Simulation summary

| Crystal | Space group | Theory | Remark | Result |
|---|---|---|---|---|
| CaGeS2 | Pmc21 | r2SCAN | signs depend on the cell's orientation | second-harmonic coefficient (d31) -59.0 pm/V; second-harmonic coefficient (d33) -14.5 pm/V; second-harmonic coefficient (d32) -14.2 pm/V |
| Cu3VTe2S2 | Cmm2 | r2SCAN | signs depend on the cell's orientation | second-harmonic coefficient (d33) -27.5 pm/V; second-harmonic coefficient (d31) 25.9 pm/V; second-harmonic coefficient (d32) -2.00 pm/V |
| Y3AlO6 | Cmc21 | r2SCAN | signs depend on the cell's orientation | second-harmonic coefficient (d33) -1.13 pm/V; second-harmonic coefficient (d31) 0.73 pm/V; second-harmonic coefficient (d32) 0.40 pm/V |
| dipotassium tetrachlorozincate | Pna21 | r2SCAN | signs depend on the cell's orientation | second-harmonic coefficient (d31) -0.02 pm/V; second-harmonic coefficient (d33) 0.02 pm/V; second-harmonic coefficient (d32) 0.00 pm/V |
| barium tantalum gallium silicate | P321 | r2SCAN | signs depend on the cell's orientation | second-harmonic coefficient (d11) -1.09 pm/V |
| Mo2WSe4S2 | P3m1 | r2SCAN | signs depend on the cell's orientation | second-harmonic coefficient (d22) -12.7 pm/V; second-harmonic coefficient (d33) 5.71 pm/V; second-harmonic coefficient (d31) -2.34 pm/V |
| SnCdLi2S4 | Pmn21 | r2SCAN | signs depend on the cell's orientation | second-harmonic coefficient (d33) -11.7 pm/V; second-harmonic coefficient (d32) 5.55 pm/V; second-harmonic coefficient (d31) 4.11 pm/V |
| CsNa2Be6B5O15 | C2 | r2SCAN | signs depend on the cell's orientation | second-harmonic coefficient (d22) 0.63 pm/V; second-harmonic coefficient (d23) -0.46 pm/V; second-harmonic coefficient (d14) -0.21 pm/V; second-harmonic coefficient (d16) 0.01 pm/V |
| SnCu2CaS4 | I-42m | r2SCAN | signs depend on the cell's orientation | second-harmonic coefficient (d14) -27.0 pm/V |
| Zn7CaO8 | P3m1 | r2SCAN | signs depend on the cell's orientation | second-harmonic coefficient (d33) -16.7 pm/V; second-harmonic coefficient (d31) 4.42 pm/V; second-harmonic coefficient (d22) -1.79 pm/V |
| NaLa2(CO3)3F | P-6m2 | r2SCAN | signs depend on the cell's orientation | second-harmonic coefficient (d22) 4.28 pm/V |
| In7Te10 | R32 | r2SCAN | signs depend on the cell's orientation | second-harmonic coefficient (d11) 27.9 pm/V |
| AgYS2 | P3m1 | r2SCAN | signs depend on the cell's orientation | second-harmonic coefficient (d22) -8.35 pm/V; second-harmonic coefficient (d33) 5.44 pm/V; second-harmonic coefficient (d31) 1.47 pm/V |
| GaAgSeS | I212121 | r2SCAN | signs depend on the cell's orientation | second-harmonic coefficient (d14) -25.3 pm/V |
| InMgAgF6 | P42nm | r2SCAN | signs depend on the cell's orientation | second-harmonic coefficient (d31) -0.75 pm/V; second-harmonic coefficient (d33) 0.35 pm/V |
| HfTiO4 | P1 | r2SCAN | signs depend on the cell's orientation | second-harmonic coefficient (d16) -0.38 pm/V; second-harmonic coefficient (d31) 0.11 pm/V; second-harmonic coefficient (d14) -0.04 pm/V; second-harmonic coefficient (d32) 0.02 pm/V |
| BeCdS2 | Pna21 | r2SCAN | signs depend on the cell's orientation | second-harmonic coefficient (d33) -11.7 pm/V; second-harmonic coefficient (d32) 5.89 pm/V; second-harmonic coefficient (d31) 2.95 pm/V |
| RbMgCO3F | P-62m | r2SCAN | signs depend on the cell's orientation | second-harmonic coefficient (d11) -0.77 pm/V |
| AlGaSr2S5 | Cmc21 | r2SCAN | signs depend on the cell's orientation | second-harmonic coefficient (d31) -5.42 pm/V; second-harmonic coefficient (d33) -2.62 pm/V; second-harmonic coefficient (d32) 0.70 pm/V |
| LaSiO3F | P-62c | r2SCAN | signs depend on the cell's orientation | second-harmonic coefficient (d11) 1.22 pm/V |
| La4Cu4O4Se3S | P4mm | r2SCAN | signs depend on the cell's orientation | second-harmonic coefficient (d31) 0.57 pm/V; second-harmonic coefficient (d33) 0.52 pm/V |
| Ga5P3Te2S | Pmm2 | r2SCAN | signs depend on the cell's orientation | second-harmonic coefficient (d32) 71.1 pm/V; second-harmonic coefficient (d31) -55.5 pm/V; second-harmonic coefficient (d33) -9.11 pm/V |
| AgY5Se8 | F-43m | r2SCAN | signs depend on the cell's orientation | second-harmonic coefficient (d14) 9.03 pm/V |
| La4NS3Cl3 | P63mc | r2SCAN | signs depend on the cell's orientation | second-harmonic coefficient (d33) 8.51 pm/V; second-harmonic coefficient (d31) -1.83 pm/V |